DFT results

corundum (aluminum oxide), substitutional Hf impurity at the Al site complexed with a substitutional Ge impurity at the Al site, charge -1, spin 1/2, about C3 symmetry, nucleus: O with 2 Al at 1.78 to 1.79 Å and 1 Hf at 2.00 Å, 2.66 Å from the atom with the most spin, mean of 3 alike by HSE06 → ¹⁷O HFC principal value Aii (lowest in magnitude) -1.19 MHz, ¹⁷O principal hyperfine coupling constant (middle by magnitude) -1.31 MHz, ¹⁷O principal hyperfine coupling constant (largest in magnitude) -9.82 MHz, core-polarization contribution to the ¹⁷O isotropic hyperfine coupling constant 1.87 MHz
monoclinic HfO2 in P21/c, Sc on Hf's site next to Sc on Hf's site, charge -1, spin 1/2, about C1 symmetry, nucleus: O with 2 Hf at 2.02 to 2.11 Å and 1 Sc at 2.06 Å, 2.77 Å from the atom with the most spin by HSE06 (remark: this charge is never the stable one) → ¹⁷O HFC principal value Aii (lowest in magnitude) -0.59 MHz, ¹⁷O principal hyperfine coupling constant (middle by magnitude) -0.77 MHz, ¹⁷O principal hyperfine coupling constant (largest in magnitude) -15.6 MHz, core-polarization contribution to the ¹⁷O isotropic hyperfine coupling constant 4.00 MHz
monoclinic ZrO2 in P21/c, N on O's site next to Ta on Zr's site, charge +1, spin 1/2, on the O site with 3 Zr at a mean 2.09 Å, about C1 symmetry, nucleus: O with 1 Ta at 1.93 Å and 2 Zr at 2.17 to 2.24 Å, 2.67 Å from the atom with the most spin by HSE06 (remark: this charge is never the stable one) → ¹⁷O HFC principal value Aii (lowest in magnitude) -4.98 MHz, ¹⁷O principal hyperfine coupling constant (middle by magnitude) -5.54 MHz, ¹⁷O principal hyperfine coupling constant (largest in magnitude) -34.9 MHz, core-polarization contribution to the ¹⁷O isotropic hyperfine coupling constant 8.28 MHz